{"formula": "Al1 Co5", "sg": "Amm2, No. 38", "xc": "PBEsol", "total magnetic moment per atom [Bohr magnetons per atom]": 1.13}
{"formula": "Cr2PtAu5", "sg": "I4/mmm", "xc": "HSE06", "total magnetic moment per atom [Bohr magnetons per atom]": 1.17}